Task: estimate the r²SCAN result for CaIr₂Sn₂ (P4/nmm) (remark: metallic, and in good metals electrons carry most of the heat).
Answer: K/G 4.27, longitudinal acoustic velocity 3.94 km s⁻¹, shear-wave speed c_s 1.67 km s⁻¹, Debye-averaged speed of sound 1.88 km s⁻¹, T_Debye 202 K and minimum lattice thermal conductivity 0.52 W/m-K

Task: estimate the r²SCAN result for Tb₈CoGa₃ (P6₃mc).
Answer: K/G 1.95, longitudinal acoustic velocity 3.36 km s⁻¹, shear-wave speed c_s 1.85 km s⁻¹, Debye-averaged speed of sound 2.06 km s⁻¹, T_Debye 210 K and minimum lattice thermal conductivity 0.46 W/m-K

Q: What does r²SCAN+rVV10 give for Ba₄Ga₄SnSe₁₂ (P4̄2₁c)?
A: The K/G is 2.11, the longitudinal acoustic velocity is 3.38 km s⁻¹, the shear-wave speed c_s is 1.82 km s⁻¹, the Debye-averaged speed of sound is 2.03 km s⁻¹, the T_Debye is 198 K and the minimum lattice thermal conductivity is 0.42 W/m-K.

Q: What does r²SCAN give for Mn5CuAl6 (Cmmm) (remark: metallic, and in good metals electrons carry most of the heat)?
A: The K/G is 1.35, the longitudinal acoustic velocity is 6.34 km s⁻¹, the shear-wave speed c_s is 3.87 km s⁻¹, the Debye-averaged speed of sound is 4.27 km s⁻¹, the T_Debye is 531 K and the minimum lattice thermal conductivity is 1.4 W/m-K.

Task: estimate the r²SCAN result for HfCo₆Al₅ (Cmmm) (remark: metallic, and in good metals electrons carry most of the heat).
Answer: K/G 1.51, longitudinal acoustic velocity 6.54 km s⁻¹, shear-wave speed c_s 3.88 km s⁻¹, Debye-averaged speed of sound 4.30 km s⁻¹, T_Debye 556 K and minimum lattice thermal conductivity 1.5 W/m-K

Task: estimate the r²SCAN result for ZnSi₂₃ (Pm3̄n).
Answer: K/G 1.61, longitudinal acoustic velocity 8.21 km s⁻¹, shear-wave speed c_s 4.78 km s⁻¹, Debye-averaged speed of sound 5.31 km s⁻¹, T_Debye 563 K and minimum lattice thermal conductivity 1.3 W/m-K

Q: What does r²SCAN+rVV10 give for CsErSiS₄ (P2₁2₁2₁)?
A: The K/G is 1.91, the longitudinal acoustic velocity is 3.48 km s⁻¹, the shear-wave speed c_s is 1.93 km s⁻¹, the Debye-averaged speed of sound is 2.15 km s⁻¹, the T_Debye is 216 K and the minimum lattice thermal conductivity is 0.47 W/m-K.

Task: estimate the r²SCAN result for IrSi₃P₃ (P1).
Answer: K/G 1.41, longitudinal acoustic velocity 7.35 km s⁻¹, shear-wave speed c_s 4.44 km s⁻¹, Debye-averaged speed of sound 4.91 km s⁻¹, T_Debye 572 K and minimum lattice thermal conductivity 1.4 W/m-K

Q: What does r²SCAN give for YScW₂N₆ (C2/c)?
A: The K/G is 2.36, the longitudinal acoustic velocity is 5.49 km s⁻¹, the shear-wave speed c_s is 2.86 km s⁻¹, the Debye-averaged speed of sound is 3.20 km s⁻¹, the T_Debye is 386 K and the minimum lattice thermal conductivity is 1.0 W/m-K.

Q: What does r²SCAN give for SrPt₂Sn₂ (P2₁/m) (remark: metallic, and in good metals electrons carry most of the heat)?
A: The K/G is 4.11, the longitudinal acoustic velocity is 3.53 km s⁻¹, the shear-wave speed c_s is 1.51 km s⁻¹, the Debye-averaged speed of sound is 1.71 km s⁻¹, the T_Debye is 179 K and the minimum lattice thermal conductivity is 0.45 W/m-K.

Task: estimate the r²SCAN+rVV10 result for Sc5GeTe5 (C2/m) (remark: metallic, and in good metals electrons carry most of the heat).
Answer: K/G 1.49, longitudinal acoustic velocity 4.60 km s⁻¹, shear-wave speed c_s 2.73 km s⁻¹, Debye-averaged speed of sound 3.03 km s⁻¹, T_Debye 303 K and minimum lattice thermal conductivity 0.63 W/m-K

Q: What does r²SCAN give for AlRuO4 (P21/c)?
A: The K/G is 2.02, the longitudinal acoustic velocity is 8.47 km s⁻¹, the shear-wave speed c_s is 4.63 km s⁻¹, the Debye-averaged speed of sound is 5.16 km s⁻¹, the T_Debye is 718 K and the minimum lattice thermal conductivity is 2.2 W/m-K.

Task: estimate the r²SCAN result for Y2AgAuO4 (P-6m2).
Answer: K/G 4.09, longitudinal acoustic velocity 4.81 km s⁻¹, shear-wave speed c_s 2.07 km s⁻¹, Debye-averaged speed of sound 2.33 km s⁻¹, T_Debye 273 K and minimum lattice thermal conductivity 0.77 W/m-K

Q: What does r²SCAN give for half-Heusler ZrCoAs?
A: The K/G is 1.82, the longitudinal acoustic velocity is 6.08 km s⁻¹, the shear-wave speed c_s is 3.43 km s⁻¹, the Debye-averaged speed of sound is 3.81 km s⁻¹, the T_Debye is 448 K and the minimum lattice thermal conductivity is 1.1 W/m-K.

Task: estimate the r²SCAN result for Hf₂Ru₁₂P₇ (P6̄) (remark: metallic, and in good metals electrons carry most of the heat).
Answer: K/G 2.22, longitudinal acoustic velocity 6.38 km s⁻¹, shear-wave speed c_s 3.38 km s⁻¹, Debye-averaged speed of sound 3.78 km s⁻¹, T_Debye 470 K and minimum lattice thermal conductivity 1.3 W/m-K

Q: What does r²SCAN+rVV10 give for Rb₂ZnGeSe₄ (I4̄2m)?
A: The K/G is 1.68, the longitudinal acoustic velocity is 3.25 km s⁻¹, the shear-wave speed c_s is 1.87 km s⁻¹, the Debye-averaged speed of sound is 2.08 km s⁻¹, the T_Debye is 205 K and the minimum lattice thermal conductivity is 0.43 W/m-K.